First-principles data

According to PET-OMAD-S (machine-learned potential), ordered In$_{0.5}$Ga$_{0.5}$As$_{0.5}$Sb$_{0.5}$ in Pmm2 (-1.5% biaxial strain in the (001) plane) (remark: without LO-TO splitting) has a highest Γ-point phonon frequency of 224 cm⁻¹.